Simulation summary

InAl4P4As (space group R3m)
functional: GGA-PBEsol
remark: without LO-TO splitting
top zone-centre optical mode: 460 1/cm

rhombohedral InGd (space group R-3m)
functional: PBEsol+SOC
total magnetic moment per atom: 3.55 μB per atom